DFT results

compound, system, method, remark, result
gas-phase ion-pair formation e⁻ + Rh(allyl) → Rh⁺ + allyl⁻ + e⁻, -, ωB97M-V//ωB97X-D3(BJ), "not checked against measurements; unsure, as CCSD(T) disagrees; an atom's spin-orbit lowering may be too small", thermodynamic threshold (T = 0 K) 9.67 eV
H₂SO₄-aided aqueous reaction of water with the SiO₂ model cluster Si(OH)₂F-OSiH₃ that breaks the Si–O bond, "with 3 extra water molecules treated explicitly, 1 mol L⁻¹ preassembled etchant, via an associative pathway", ωB97M-V/SMD//B3LYP-D4, this method missed its lab check; the change with temperature is unreliable, Gibbs free energy of activation ΔG‡ at 80 °C for the greatest climb from the reactants or any previously reached minimum 75.3 kJ mol⁻¹; log10 of the per-bond transition state theory rate in s⁻¹ at 80 °C with 1 M preformed etchant complex 1.7; Gibbs free energy of activation ΔG‡ at 160 °C for the greatest climb from the reactants or any previously reached minimum 92.3 kJ mol⁻¹; log10 of the per-bond transition state theory rate in s⁻¹ at 160 °C with 1 M preformed etchant complex 1.8
Ruddlesden-Popper Ca3Hf2O7, "(001) film at 0% biaxial strain, space group Cmc21, the ideal Ruddlesden-Popper cell's axes a ≤ b", DFT-PBEsol, not checked against measurements, avg. Hf polar shift ∥ a 0.037 Å; b component of the average Hf polar displacement 0.037 Å; average c-axis polar displacement of hafnium atoms 0.000 Å; ionic polarisation using formal charges 13.2 μC/cm2
Ga/Cl co-substituted rutile TiO₂ (2 Ti-site Ga and 2 O-site Cl per 8 f.u.), "lowest-energy arrangement identified, zero stress, space group Cm (No. 8), axes of the ideal rutile cell with a ≤ b", r2SCAN+rVV10, "this method missed its lab check; the cell is polar, so this may be a frozen ferroelectric's response; undoped rutile TiO2 comes out much too soft", frequency of the a-polarised soft phonon 89 1/cm; frequency of the b-polarised soft phonon 89 1/cm; wavenumber of the soft transverse optical phonon polarised along c 149 1/cm; Δε_soft/ε_ion along a 0.14; Δε_soft/ε_ion along b 0.14; soft-mode fraction of the ionic dielectric constant along c 0.15
first transition state in the aqueous cleavage of the Si-O bond of SiH2(OH)-OSiH3 (a cluster model of hydrogen silsesquioxane) by acid hydrolysis with H3O⁺, "3 further explicit waters, etchant at 1 mol/L, associative path; at this point: Si-O forms and H transfer", ωB97M-V/SMD//B3LYP-D4, -, Wiberg bond order (WBO) of the silicon–oxygen bond to the leaving group 0.46; IAO charge on the central Si atom 1.33 e; net atomic charge of the leaving O from IAO population analysis -0.89 e; Wiberg bond index of the forming Si–O bond 0.37
the reaction 1.321 NbSi2(s) + NbF5(g) → 0.4643 Nb5Si3(s) + 5/4 SiF4(g), -, optB88-vdW//rev-vdW-DF2, "this method missed its lab check, putting depositions too far uphill", "electronic reaction energy ΔEr -1.94 eV; ΔrG at 200 °C, pi = 1 bar for every gas -1.92 eV; ΔrG at 300 °C, pi = 1 bar for every gas -1.92 eV; ΔrG at 400 °C, pi = 1 bar for every gas -1.92 eV"
"Cu adatom on free-standing 1H-MoS₂ monolayer with a MoS_6 vacancy, one Mo removed with all six nearest S", -, r2SCAN+rVV10, this method missed its lab check; the empty opening is metastable, "maximum binding energy over all sites, relative to the free atom (positive = bound) 5.05 eV; E_f at the lowest-energy site (μ_Cu = bulk Cu) -0.92 eV; relative energy of the deepest site (zero: adatom on pristine sheet) -3.27 eV"
Zn/Zr co-substituted wurtzite AlN with cation-site fractions of 16.7% Zn and 16.7% Zr, "(0001) thin film under +2% biaxial strain, one quasirandom Al₃₂Zn₈Zr₈N₄₈ supercell, monodomain state", r2SCAN+rVV10, not checked against measurements, "e33 2.65 C/m²; e31 -0.55 C/m²; e15 -0.18 C/m²; effective thin-film piezoelectric coefficient e31,f -1.94 C/m²"
initially unpassivated aluminum (110) surface with fluorine adsorbed to an areal density of 8.9 atoms/nm², "removal of one surface atom as AlF3(g), lateral cell area of 0.90 nm²", rev-vdW-DF2//r2SCAN+rVV10, "not checked against measurements; a rebuilt layer, which a real surface needn't reach; an upper bound", "removal energy at the easiest site found, with any ligands taken from the surface 1.88 eV"
CF₃ on Ru(0001), -, rev-vdW-DF2, -, net adsorbate charge (Bader partitioning of the electron density) -0.49 e; work function change upon adsorption at one adsorbate per 1.02 nm² 0.31 eV; top harmonic vibrational frequency of the adsorbed species 1026 1/cm
InGaZnO₄ in the amorphous state, "O atom (bonded to 3 Ga at 1.88 to 1.94 Å), no defects, quench #7", HSE06 on r2SCAN geometries, such values missed their lab check; a learned potential made the glass, nuclear quadrupole coupling constant C_Q of ¹⁷O 6.36 MHz
amorphous In-Ga oxide (In:Ga = 3:1), "In atom (bonded to 6 O; 3.59 Å from the defect) at an O vacancy holding two H (charge 0; as two H on metals; the missing O was bonded to 1 In and 2 Ga; nearest metals Ga at 1.8 Å, In at 2.2 Å, Ga at 2.5 Å, Ga at 2.9 Å and Ga at 3.5 Å)", LAK on r2SCAN geometries, "such values missed their lab check, which had only other elements; a learned potential made the glass", ¹¹⁵In quadrupolar coupling constant C_Q 221 MHz
orthorhombic-phase (100) Hf₀.₅Zr₀.₅O₂ on top of a-SiO₂, mean line of the regular Hf atoms inside the orthorhombic Hf0.5Zr0.5O2 in a stack, PBEsol ΔSCF on HSE06 geometries, one small model of the interface; the alloy is an ordered stand-in, "difference of the Hf 4f binding energy from that of gaseous HfF4 (the solid's counted from the valence band maximum of orthorhombic Hf0.5Zr0.5O2, and the gas's from the vacuum level) -10.62 eV"
random zinc-blende CdTe0.833Se0.167 alloy, -, DFT-r2SCAN, -, mean QTAIM (Bader) charge of Cd 0.65 e; mean QTAIM (Bader) charge of Te -0.62 e; mean QTAIM (Bader) charge of Se -0.82 e
"dried amorphous SiO2, with strained, exposed Si and 1.4 free OH per nm²", "reaction MoOCl4 → MoOCl4* (with its Mo=O added across a bond of the surface's Si, which opens), 1.45 nm² cell, gas at 10 Pa", transition-state theory on r2SCAN+rVV10, this method missed its lab check on sticking probabilities; one patch of a glass that a learned potential made; the slab has a lower form; with estimated vibrations, "base-10 logarithm of the Arrhenius A factor for reaction from the adsorbed precursor state in s⁻¹ at 250 °C 13.0; log10 k_fwd (k_fwd in s⁻¹, adsorbed reactant) at 250 °C 7.7"
aqueous oxidation of the Si-Si bond of Si(OSiH3)2(SiH3)-SiH3 (a cluster model of silicon under its native oxide) by HO2⁻, "3 additional explicit water molecules, 1 M etchant, stepwise oxidation", ωB97M-V/C-PCM//B3LYP-D4, "this method missed its lab check; no saddle was found, so a constrained structure stands in for it", G(TS1) − G(separated reactants) for Si–O formation at 25 °C 20.7 kJ mol⁻¹
bare C54-TiSi2(001), "reaction Mo(CO)6 → Mo(CO)5* + CO* (with further changes of bonds), 1.57 nm² cell", r2SCAN+rVV10, this method missed its lab check on barriers; other bonds change too; the slab has a lower form, "transition-state level, with the zero of energy at the separated reactants -2.67 eV"
tetragonal (P42/nmc) Hf0.5Zr0.5O2 with Mg on 3.12% of the cation sites and compensating vacancies on 1.56% of the O sites, "clamped to the polar phase's (111) plane at +3% biaxial strain, in its own lowest orientation, one quasi-random Zr16Hf15MgO63 cell", r2SCAN+rVV10, "this method missed its lab check; the tetragonal cell is distorted, and is tetragonal only on average", energy referenced to the polar Pca21 film -3.9 meV per formula unit
bilayer of MoSSe (S-Mo-Se from the bottom) on MoSe2 in AbA AcA stacking, "site order bottom to top, uppercase = anion, coherently strained layers", HSE06-D3(BJ) on r2SCAN+rVV10 geometries, not checked against measurements, change in electrostatic potential from the bottom vacuum to the top vacuum 742.4 mV
amorphous ternary oxide containing indium and zinc in a mole ratio of 1 to 1, "O atom (bonded to 2 In and 1 Zn; 3.63 Å from the defect) at an O vacancy holding one H (charge -1; as H on metal; the missing O was bonded to 2 In and 1 Zn; nearest metals In at 1.9 Å, Zn at 2.1 Å, In at 2.2 Å, In at 3.2 Å and Zn at 3.6 Å)", DFT-r2SCAN, "not checked against measurements; a learned potential made the glass; the structure isn't a minimum in HSE06; it may ionize in a larger cell; metals trap two of the electrons, and in HSE06 such forms are almost never as stable as charge +1; without the cell's charged background, about 0.2 eV higher per unit of positive charge; with the core hole its sign may differ", "O 1s BE shift (initial state only) vs. mean O BE of the defect-free film -0.18 eV; ΔEB(O 1s, initial state) with respect to the same site in the defect-free cell 0.00 eV"
lone Cu adatom on an Sn-doped Cu(111) surface (1/4 of top-layer sites substituted), -, transition-state theory on r2SCAN+rVV10, not checked against measurements; the added element's arrangement is assumed, jump rate per path along the easiest diffusion direction at 25 °C 370000 s⁻¹; jump rate per path along the easiest diffusion direction at 100 °C 8.9e+06 s⁻¹; jump rate per path along the easiest diffusion direction at 250 °C 3.3e+08 s⁻¹; jump rate per path along the easiest diffusion direction at 400 °C 2.5e+09 s⁻¹
cleavage of adsorbed MoCl₅ into adsorbed MoCl₄ and Cl on Mo₅Si₃(110), -, non-spin-polarized r2SCAN+rVV10//rev-vdW-DF2 in VASP, the same calculation in rev-vdW-DF2 missed its lab check; these minima needn't be the lowest, forward activation energy from the local minimum immediately preceding the transition state 0.131 eV; intrinsic reverse barrier from the local minimum adjoining the transition state on the product side 0.310 eV
N segregated at the Σ9 (221)[1-10] symmetric tilt grain boundary in fcc Ir, Γ = 1/0.89 atoms/nm², DFT-r2SCAN, only its sign was checked against measurements, "ΔW_sep per solute atom (Rice-Wang), solute at the most stable site of either fracture surface, negative for embrittlement -2.32 eV; change in ideal work of separation per area, solute in its most stable free-surface site on either side -0.42 J m⁻²"
an O dangling bond (backed by three Hf) near the interface of amorphous HfO2 on monolayer MoS2, 2.0 Å into the amorphous HfO2 from interface 1, HSE06+D3(BJ), one site in one model; the glass itself may hold the carrier; the carrier is trapped on other atoms nearby; this method missed its lab check, vertical level above valence band of monolayer MoS2 (charge 0 to -1) 1.82 eV; Franck-Condon relaxation energy in charge state -1 after the vertical transition from 0 1.52 eV; ΔQ (0/-1) 5.5 amu^½ Å